Simulation summary

## ZrAl4C4 (P-3m1, #164), uniaxial strain ε = -1% along [1-100]
r2SCAN results
strain averaged over the two transverse directions: 0.224 %

## Cr4GaCuS8 (F-43m, #216), +2% strain along [111], no Poisson relaxation
PBE results
magnetization M: 0.85 Bohr magnetons per atom